ordered AuZn2Ge0.5Si0.5 (P-6m2)
functional: MACE-MPA-0 (machine-learned potential)
min. optical phonon freq. at Γ (imag. as negative): -65.15 cm^-1

GaAl3P2As2 (R3m)
functional: r2SCANh
calculated lowest direct bandgap: 2.505 eV

La2InGe (Amm2)
functional: mBEEF
remark: doubtful: it includes the strain energy of another functional's geometry
formation energy from the elements: -0.7 eV/atom

CaMg3La2 (P4/mmm)
functional: PBEsol
DOS within ~0.2 eV of E_F: 0.890 states/eV per atom
arithmetic mean of the Voigt and Reuss shear moduli: 18.79 GPa
isotropic Young's modulus in the Voigt–Reuss–Hill (VRH) scheme: 47.13 GPa
elastic stiffness coefficient c11: 41.97 GPa
elastic stiffness coefficient c12: 30.61 GPa
elastic stiffness coefficient c13: 24.54 GPa

Zr2HfSe6 (R-3)
functional: r2SCAN+D3(BJ)
largest normal-mode wavenumber at the simulation cell's Brillouin-zone center: 243.8 cm^-1

Al6Cu2RuFe3 (I4mm)
functional: PBEsol
V/N: 12 A^3/atom

In2Mg2S3Te2 (P-3m1)
functional: rev-vdW-DF2
bulk modulus B_0: 32 GPa

Bi2InTlS4 (R-3m), 2 + 2 superlattice
functional: HSE06
V/N: 27 A^3/atom